Within PBE, Y2Tl2S3O in Pm (+1% biaxial strain in the (001) plane) (remark: doubtful) is found to have a me* of 0.68 m0. Within LDA, MgKCsSe2 in P-4m2 (on the lattice of CsKMgTe2) is found to have a me* of 0.28 m0. Within r2SCAN, Al2GaScO6 in R3 is found to have a me* of 0.49 m0. Within PBE, MnNa2Cl4 in Pbam (remark: doubtful) is found to have a me* of 2.90 m0. Within PBEsol, Ga2InP2As in Imm2 is found to have a me* of 0.05 m0. Within LDA, ScBi2SbS6 in R3m is found to have a me* of 0.30 m0. Within GLLB-SC, dolomite-type Mg0.5Cd0.5CO3 in R-3 (+5.4% shear strain between [1-100] and [0001]) is found to have a me* of 0.88 m0. Within PBEsol, AlGa2YN4 in P3m1 is found to have a me* of 0.22 m0. ordered InSe0.75S0.25 in Cm was studied in PBE+D3(BJ), where its me* equals 0.08 m0. Nb2TaK3O9 in Amm2 (+4.5% biaxial strain in the (100) plane, other dimensions held) was studied in r2SCAN, where its me* equals 0.70 m0. Within PBEsol+D3(BJ), ordered ZnIn0.5Al1.5O4 in Cm (+1% uniaxial strain along [100]) is found to have a me* of 0.29 m0. Within PBE, InYSiGeO7 in P1 is found to have a me* of 0.40 m0. Zr3GeO8 in Pmmm (+3% uniaxial strain along [010]) was studied in r2SCAN, where its me* equals 0.37 m0. Sc4In2AlN7 in R3m was studied in PBE, where its me* equals 0.48 m0. Within rSCAN, rock-salt cesium hydride in Fm-3m is found to have a me* of 0.46 m0. ordered Ge0.75Si0.25O2 in P2 was studied in PBE, where its me* equals 0.25 m0. Within PBE, K2TeOF4 in Cmcm is found to have a me* of 1.53 m0. Zn2CdS2Se in P3m1 (+2.4% biaxial strain in the (0001) plane) was studied in mBJ, where its me* equals 0.24 m0. AlScYN3 in C2/m was studied in PBEsol (remark: doubtful: the gap is so narrow that the bands may be inverted), where its me* equals 0.29 m0. AlBi2ScO6 in R3 was studied in PBE, where its me* equals 0.56 m0. Within BLYP+D3(BJ), moschelite (mercurous iodide) (remark: doubtful: it relaxed to a cell whose proportions differ from the given one's by over 8%) is found to have a me* of 0.13 m0. Within PBE+D3(BJ), ordered SnS1.5Se0.5 in P3m1 (-1% biaxial strain in the (0001) plane) (remark: doubtful: the gap is so narrow that the bands may be inverted) is found to have a me* of 0.33 m0. ordered InGa0.5Al0.5O3 in R3 (at 8 GPa) was studied in r2SCAN, where its me* equals 0.27 m0. AsI3 (arsenic triiodide) in R-3 (+2% uniaxial strain along [1-100]) was studied in r2SCAN+D3(BJ), where its me* equals 0.78 m0.